According to PBE, CdIn2Se2Te2 in C2 (-1.5% uniaxial strain along [100]) has a longest Te bond length in the first coordination shell of 2.854 Å and an average transverse strain of 0.395 %.

According to r2SCAN, Sn4S2SeTe in C2/m (+0.5% biaxial strain in the (100) plane) has a longest Te bond length in the first coordination shell of 3.136 Å and a strain component in the direction normal to (100) of -0.530 %.

According to PBEsol, monoclinic ordered CdSe₀.₅Te₀.₅ in Cm (-1% equibiaxial strain in (001)) has a longest Te bond length in the first coordination shell of 2.801 Å and a strain component in the direction normal to (001) of 0.854 %.

At the PBE level, orthorhombic Cd₄PTe₂Br in Pmm2 shows a longest Te bond length in the first coordination shell of 2.972 Å.

At the PBE level, monoclinic ordered Sn₀.₅Ge₀.₅Se₀.₂₅Te₀.₇₅ in Cm (uniaxially strained by -1.6% along [001]) shows a longest Te bond length in the first coordination shell of 3.345 Å and an average transverse strain of 0.597 %.

At the r²SCAN+D3(BJ) level, monoclinic ordered W₀.₇₅Mo₀.₂₅Se₀.₅Te₁.₅ in Pm (-1.5% equibiaxial strain in (001)) shows a longest Te bond length in the first coordination shell of 2.791 Å and a strain component in the direction normal to (001) of 1.475 %.

According to PBEsol, orthorhombic BaTeSe in Fmmm (+0.5% equibiaxial strain in (010)) has a longest Te bond length in the first coordination shell of 2.762 Å and a strain component in the direction normal to (010) of -0.184 %.

At the r2SCAN level, monoclinic ordered Zn₀.₇₅Cd₀.₂₅S₀.₅Se₀.₂₅Te₀.₂₅ in Cm (+0.5% equibiaxial strain in (001)) shows a longest Te bond length in the first coordination shell of 2.732 Å and a strain component in the direction normal to (001) of -0.436 %.

At the PBE+D3(BJ) level, SbVTe4 in Pmn21 shows a longest Te bond length in the first coordination shell of 3.328 Å.

At the PBE level, orthorhombic Hg₂ZnTe₃ in Imm2 (uniaxially strained by +1% along [010]) shows a longest Te bond length in the first coordination shell of 2.887 Å and an average transverse strain of -0.307 %.

At the PBEsol level, monoclinic RuSTe in Cm (-2% equibiaxial strain in (001)) shows a longest Te bond length in the first coordination shell of 2.855 Å and a strain component in the direction normal to (001) of 2.089 %.

According to PBEsol, orthorhombic BaNiSTe in Pmm2 has a longest Te bond length in the first coordination shell of 2.535 Å.

At the r²SCAN+D3(BJ) level, Pt2S2SeTe in C2/m (+0.5% uniaxial strain along [010]) shows a longest Te bond length in the first coordination shell of 2.680 Å and an average transverse strain of -0.474 %.

According to PBE, monoclinic Au₂PTe₃I₂ in Pm (+2% equibiaxial strain in (001)) has a longest Te bond length in the first coordination shell of 2.834 Å and a strain component in the direction normal to (001) of -2.344 %.

At the PBEsol level, rhombohedral Mn₂Te₃ in R3̄c (+1.6% biaxial strain parallel to (0001), zero out-of-plane strain) (remark: doubtful) shows a longest Te bond length in the first coordination shell of 2.672 Å.

According to PBEsol, orthorhombic FeCoTe₂ in Imm2 (+2.4% equibiaxial strain in (001)) has a longest Te bond length in the first coordination shell of 2.682 Å and a strain component in the direction normal to (001) of -1.845 %.

At the PBEsol level, orthorhombic Rb₂MnTe₂ in Ibam (-2.25% equibiaxial strain in (001)) shows a longest Te bond length in the first coordination shell of 2.711 Å and a strain component in the direction normal to (001) of 1.245 %.

At the r2SCAN level, monoclinic Cd₂Zn₄S₃Te₃ in Cm (+3% equibiaxial strain in (001)) shows a longest Te bond length in the first coordination shell of 2.841 Å and a strain component in the direction normal to (001) of -3.196 %.

According to r2SCAN, orthorhombic Mg₃SeTe₂ in Imm2 (+0.75% equibiaxial strain in (010)) has a longest Te bond length in the first coordination shell of 2.800 Å and a strain component in the direction normal to (010) of -0.641 %.

According to rev-vdW-DF2, monoclinic ordered W₀.₅Mo₀.₅Se₁.₇₅Te₀.₂₅ in Pm (+1.5% equibiaxial strain in (100)) has a longest Te bond length in the first coordination shell of 2.728 Å and a strain component in the direction normal to (100) of -1.035 %.

At the PBE+D3(BJ) level, monoclinic WSeTe in Pm (+2% equibiaxial strain in (001)) shows a longest Te bond length in the first coordination shell of 2.822 Å and a strain component in the direction normal to (001) of -2.887 %.

At the PBE level, marcasite iron ditelluride (uniaxially strained by -2% along [010]) shows a longest Te bond length in the first coordination shell of 2.566 Å and an average transverse strain of 0.326 %.